IrSbTe [P213, no. 198], (111)-plane biaxial strain: -1% / HSE / volume 21.6 Å³ per atom
barium yttrium nitride BaY2N2 [I4/mmm, no. 139] / PET-MAD-S 1.6 (machine-learned potential) / volume 22.1 Å³ per atom